Task: estimate the r2SCAN result for a substitutional Nb impurity at the Hf site in FeB-type hafnium monosilicide (Pnma) (25% Nb doping).
Answer: density of states within about 0.4 eV of the Fermi level 0.341 states/eV per atom

Q: What does LDA+U give for a neutral Cu antisite on the Ga site in trigonal Cu$_{2}$GaAlO$_{4}$ (P-3m1) (biaxial ε$_{∥}$ = -1.2% on (0001), 32 atoms/cell)?
A: The net spin moment of the cell is 2 μB and the largest spin moment on one atom is 0.842 μB.

Q: What does MACE-MPA-0+D3(BJ) (machine-learned potential) give for monoclinic NbSeSBr2 (C2/m, monoclinic)?
A: The volume is 24.0 Å³ per atom.

Task: estimate the PBEsol result for tetragonal Li$_{4}$Cd$_{2}$SnPd (P4/mmm).
Answer: volume 16.3 Å³ per atom

Q: What does PET-OMat-S (machine-learned potential) give for Li2SeS (P63mc)?
A: The bulk modulus is 34 GPa.

Task: estimate the revPBE result for a slab model of the (111) surface of metallic silver (approximately 12 Å thick, with Al on the outermost Ag sites).
Answer: density of states within about 0.2 eV of the Fermi level 0.332 states/eV per atom

Q: What does rVV10 give for the 3C-carborundum (1 1 0) surface (F-43m) (H-capped slab of thickness 6.2 Å)?
A: The ionization potential is 5.32 eV.

Q: What does PBE+D3(BJ) give for a 2D sheet of Bi$_{4}$TeS$_{5}$?
A: The ionization potential is 6.30 eV.

Task: estimate the r2SCAN result for a neutral vacant O site (site 1 of 2) in rhombohedral ScGaAl$_{2}$O$_{6}$ (R3) (40-atom supercell).
Answer: mean outward shift of the defect site's first shell of neighbours -0.050 Å and largest shift of a host atom 0.231 Å

Q: What does LDA give for NbWN2I2 (Cm)?
A: The density of states within about 0.2 eV of the Fermi level is 0.333 states/eV per atom.

Q: What does PBE give for the (100) surface of Na3HF2 (C2/m) (10.0 Å film)?
A: The electron affinity is 0.96 eV.

Q: What does PBE give for Cd5S4Se (R3m)?
A: The lattice constant a is 4.227 Å, the lattice constant c is 51.83 Å, the density is 4.779 g/cm³, the mean distance to the nearest neighbour is 2.575 Å and the shortest distance between two atoms is 2.561 Å.

Task: estimate the PBE result for fluorite-type Al$_{2}$Cu.
Answer: calculated band gap 0.00 eV
In the lab, Al2Cu (Al2Cu type, I4/mcm) shows a band gap of 0 eV (a metal, no gap).

Task: estimate the HSE06@PBE result for a 2D sheet of orthorhombic MgAu$_{2}$SiS$_{4}$ (Pmn2$_{1}$) (2 monolayers) (remark: doubtful: the step to a band edge, which was taken from another method's bands, may not hold here).
Answer: calculated smallest direct gap 2.671 eV

Task: estimate the SevenNet-l3i5 (machine-learned potential) result for a substitutional F impurity at the O site (next to 2 Ge and 1 Si) in orthorhombic GeSiO$_{4}$ (Cmmm) (substitution level 1/16).
Answer: substitution energy 0.54 eV

Task: estimate the EAM (force field) result for cubic PdAu (Pm-3m).
Answer: energy of mixing from Au and Pd in the Im-3m structure -40.52 meV/atom